First-principles data

According to HISS, Ta2CrGe3C6 (P3m1) (on the lattice of Ta2TiGe3C6) has a density of electronic states g(E) within roughly 0.4 eV on either side of the Fermi level of 0.142 states/eV per atom, a spin polarisation near the Fermi level of 23.97 % and a maximum local spin moment of 2.603 Bohr magnetons.
At the r²SCAN level, MgTi$_{2}$B$_{6}$ (P6/mmm) shows a mass per unit volume of 3.881 g cm⁻³, an avg. NN distance r$_{NN}$ of 1.956 Å, a lattice constant a of 5.276 Å, a lattice parameter c of 3.282 Å and an average distance from the Ti site to its 12 nearest neighbors of 2.400 Å.
At the r²SCAN level, MgPb$_{5}$Se$_{2}$Te$_{4}$ (P3m1) shows a volume per atom of 38.9 Å³ per atom.
According to r²SCAN, ferroelectric lithium tantalate (+2.25% shear strain between [0001] and [11-20]) has an effective mass of electrons of 0.97 mₑ.
At the GGA-PBEsol level, Co$_{2}$Pb$_{5}$ (R$\bar{3}$m) (on the lattice of Pt2Pb5) shows a density of electronic states g(E) within roughly 0.2 eV on either side of the Fermi level of 0.871 states/eV per atom.
According to LDA, NbMoCo$_{6}$ (P4/mmm) has a density of electronic states g(E) within roughly 0.2 eV on either side of the Fermi level of 1.178 states/eV per atom, a spin polarisation near the Fermi level of -11.61 % and a maximum local spin moment of 0.862 Bohr magnetons.
At the WC level, NaAlS$_{2}$ (R$\bar{3}$m) (on the lattice of AgAlS2) shows an effective mass of electrons of 0.26 mₑ.
At the HSE06 level, CsNa5As2 (Immm) shows a ΔE$_{f}$ of -0.44 eV atom⁻¹.
At the rev-vdW-DF2 level, TeAsI (P21/m) (+1.2% biaxial strain in the (100) plane) (remark: doubtful) shows an effective mass of electrons of 0.21 mₑ.
At the r²SCAN level, Sc$_{5}$Ir$_{4}$Pd (P4/mmm) shows a computed band gap of 0.00 eV.
At the r²SCAN level, Cs2PbZn2S4 (C2/m) shows a harmonic average of the effective mass of holes over crystal directions of 1.184 mₑ and an optical transition energy (median) of 5.677 eV.
At the GGA-PBEsol level, Cr$_{2}$Co (Fd$\bar{3}$m) (on the lattice of Cr2Ru) shows a total magnetic moment per atom of 0.21 Bohr magnetons per atom.